{"formula": "Rb₃MoCl₆", "sg": "P-31c", "xc": "r2SCAN + SOC", "orbital moments (spins along c, Cl) [μB]": 0.002, "orbital moments (spins along [1 −1 0], Cl) [μB]": 0.002}
{"formula": "ordered InAs₀.₇₅P₀.₂₅", "sg": "P-43m", "case": "P-site vacancy (VP)", "xc": "hybrid DFT (HSE06)", "transition level above valence band (+3/+1) [eV]": 0.17, "transition level below conduction band (+3/+1) [eV]": 0.49, "transition level above valence band (+1/0) [eV]": 0.65, "transition level below conduction band (+1/0) [eV]": 0.00}
{"formula": "MgGa₂Se₂S₂", "sg": "R-3m", "xc": "r2SCAN + SOC", "undoped conductivity over relaxation time (a, 900 K) [×10¹⁸ per Ω m s]": 0.00015, "undoped conductivity over relaxation time (c, 900 K) [×10¹⁸ per Ω m s]": 5.2e-05}
{"formula": "CrRuRhGe", "sg": "F-43m", "xc": "r2SCAN + SOC", "magnetic anisotropy constant [MJ/m³]": 0.18, "magnetic anisotropy energy [meV per magnetic atom]": 0.061}
{"formula": "V₆AuAl₅", "sg": "Immm", "case": "Mössbauer signal from 197Au nuclei", "xc": "DFT (r2SCAN)", "quadrupole splitting (Au) [mm/s]": 2.42, "field gradient Vzz (Au) [×10²¹ V/m²]": 20.3, "field gradient's asymmetry (Au)": 0.89}
{"formula": "TiFeIr₂", "sg": "P4/mmm", "xc": "r2SCAN + SOC", "magnetic anisotropy constant [MJ/m³]": 7.81, "magnetic anisotropy energy [meV per magnetic atom]": 2.7}
{"formula": "Mg₃Pt₄Sn", "sg": "I4/mmm", "xc": "DFT (r2SCAN)", "field gradient Vzz (Pt) [×10²¹ V/m²]": 12.4, "field gradient's asymmetry (Pt)": 0.46}
{"formula": "YAsTe", "sg": "Pnma", "case": "negative charge carriers (e⁻)", "xc": "HSE06 + SOC", "Seebeck coefficient at 300 K (doping 1e+18 per cm³) [μV/K]": -6, "Seebeck coefficient at 300 K (doping 1e+19 per cm³) [μV/K]": -6}